Computed values

the reaction Mo((CH3)3CN)2(HN(CH3)2)(NH)* → Mo((CH3)3CN)2(NH)* + HN(CH3)2* on Mo/N-terminated β-Mo2N(001) was studied in rev-vdW-DF2 (remark: this method puts whole depositions too far uphill), where its reaction energy (each species adsorbed separately) equals -0.92 eV.
Within LDA on r²SCAN+rVV10 geometries, a shorted capacitor of wurtzite Al0.67Sc0.33N (0001) on Ti-ended TiN(111) and under Ru(0001) (8 cation planes thick, ordered alloy with zigzag chains of the rarer cation, rock-salt TiN and hcp Ru strained to fit the film, abrupt single-domain model) (remark: not checked against measurements; the bottom electrode is strained by up to 5.6%; such voltages were far off in lab checks, mostly with the wrong sign) is found to have a built-in voltage (top electron barrier minus bottom, at zero displacement field) of 0.35 V.
Within RPBE//rev-vdW-DF2, CH₃OH(ads) → CH₂OH(ads) + H(ads) on Mo(110) at a PhEt precoverage of 1.7 nm⁻² (1.75 nm² cell, PhEt: ethylbenzene) (remark: the search may have missed a lower arrangement of the layer) is found to have a reverse activation barrier from the separately adsorbed products of 1.20 eV.
Within r²SCAN-D4/SMD//B3LYP-D4, the Si-C hydrolysis step in acidic wet etching of SiCN (modeled by the Si(NH₂)₃-CH₂SiH₃ cluster) with aqueous H₃O⁺ (3 further explicit waters, etchant at 1 mol/L, associative path) (remark: this method missed its lab check; probably overstates the barrier, as another protonated group would leave first) is found to have a Gibbs energy barrier at 25 °C (largest rise from the reactants or any minimum reached first) of 126.8 kJ/mol and a log10 of the Eyring rate per bond in s⁻¹ (25 °C, 1 mol/L of etchant) of -9.4.
Within transition-state theory on r²SCAN-D4//PBE0-D3(BJ) with Lindemann falloff, the gas-phase reaction Al(N(CH3)2)2(hfac) → AlH(N(CH3)2)(hfac) + CH3NCH2 (hfac: hexafluoroacetylacetonate) (remark: the same calculation in ωB97M-V missed its lab check on main-group rates) is found to have a log10 of the rate constant in s⁻¹ (300 °C, in 100 Pa of N2) of -6.3.
The adsorbed product of the step O-TaCl4* + SiH4 → O-TaHCl3* + SiH3Cl (earlier: TaCl5 binds at O-H and loses Cl as HCl) on α-cristobalite SiO₂(101) surface with 4.9 single silanol groups per nm² (coverage 0.61 per nm²) was studied in r²SCAN on r²SCAN+rVV10 geometries (remark: the product may have lower forms), where its shift of the vacuum level by the adsorbate (relative to the adsorbate-free surface) equals 0.20 eV.
A Zn atom (with a share of the trapped electrons; neighbours O at 1.96, 2.00 and 2.08 Å; nearest metal Zn at 2.58 Å; 5.12 Å from the defect) at interstitial H (charge -1; as a hydroxyl; nearest metals Zn at 2.5 Å, In at 2.5 Å, Zn at 2.6 Å, Zn at 2.6 Å and In at 2.7 Å) in a-InGaZnO (In:Ga:Zn = 1:1:4) was studied in LAK ΔSCF on r²SCAN geometries (remark: not checked against measurements; a learned potential made the glass; it may ionize in a larger cell; metals trap two of the electrons, and in HSE06 such forms are almost never as stable as charge +1; includes a lasting rearrangement of the glass; without the cell's charged background, about 0.2 eV higher per unit of positive charge), where its core-level Zn 2p binding-energy shift (relative to its element's mean in the defect-free film) equals -0.30 eV.
MoI₄* + Si* → MoI₃* + SiI* on Si-terminated tetragonal MoSi₂(112) was studied in rev-vdW-DF2 (remark: this method puts whole depositions too far uphill; the surface itself rearranges), where its reaction energy (each species adsorbed separately) equals -1.37 eV.
The reaction O-H* + HfCp(NMe2)3 → O-Hf(NMe2)3* + CpH (HfCp(NMe2)3 = (cyclopentadienyl)tris(dimethylamido)hafnium) on amorphous HfO₂ film surface with an areal OH density of 6.7/nm² (1.19 nm² cell) was studied in HSE06-D3(BJ)//r²SCAN+rVV10 (remark: r2SCAN+rVV10 missed its lab check on barriers; a higher saddle may lie on the way; crowded by its periodic images; one patch of a glass that a learned potential made; other bonds change too), where its transition-state energy (relative to the separated reactants) equals -0.61 eV.
gaseous Ru(PhEt)(cod) (PhEt: ethylbenzene, cod: 1,5-cyclooctadiene) was studied in PBE0-D3(BJ), where its shortest Ru-C distance (centre to ligand) equals 2.124 Å, its longest Ru-C distance (centre to ligand) equals 2.260 Å, its intrinsic atomic orbital charge on the central Ru equals 0.60 e and its Bader charge on the central Ru equals 0.62 e.
Ca,Mo-codoped polar orthorhombic ZrO₂ (Pca2₁) with 3.12% Ca and 3.12% Mo on the cation sites (stress-free, one quasi-random Zr30CaMoO64 cell, lowest unconstrained path found for polarization reversal in 32 formula units) was studied in r²SCAN+rVV10, where its volume per cation site (at the transition state) equals 34.25 Å³ and its calculated band gap (at the transition state) equals 2.57 eV.
Within r²SCAN + T-matrix and Boltzmann transport, interstitial Cr in diamond cubic Si (space group Fd-3m) (charge +1, 5 unpaired electrons, no free-carrier scattering) (remark: this method missed its lab check on dopants that give free carriers; leaves out scattering by the defect's spin or reorientation) is found to have a threshold defect concentration (lowering the lattice thermal conductivity at 300 K by 10%) of 6.2e+18 cm⁻³ and a threshold defect concentration (lowering the lattice thermal conductivity at 300 K by 50%) of 1.2e+20 cm⁻³.
Within ωB97M-V//ωB97X-D3(BJ), the gas-phase dissociative ionization e⁻ + TaCl4(NHtBu) → TaCl4⁺ + NHtBu + 2 e⁻ (remark: not checked against measurements) is found to have a thermochemical threshold energy at 0 K of 10.64 eV.
Within HSE06, V_In in bixbyite In₂O₃ (space group Ia3̄) (charge -2, spin 1/2, on the In site with 6 O at a mean 2.19 Å, about C1 symmetry, nucleus: In with 6 O at 2.13 to 2.23 Å, 4.71 Å from the atom with the most spin) (remark: this charge is never the stable one) is found to have a quadrupole coupling eQVzz/h of ¹¹⁵In of -100 MHz, a field-gradient asymmetry η of 0.73, a net spin on the atom (in its Voronoi cell) of 0.000 electrons, a net s spin on the atom (in its PAW sphere) of -0.001 electrons and a net d spin on the atom (in its PAW sphere) of 0.001 electrons.
Rh(211): cyclo[C(CCHO)CCHCHCH]* → cyclo[C(CCO)CCHCHCH]* + H* was studied in rev-vdW-DF2 (remark: not checked against measurements), where its reaction energy (each species adsorbed separately) equals -0.05 eV.
Within r2SCAN, Au1 Ca1 Cd1 (space group Pnma) (axes b < a < c) is found to have a lattice constant a of 7.363 Å, a lattice constant b of 4.359 Å and a lattice constant c of 8.795 Å.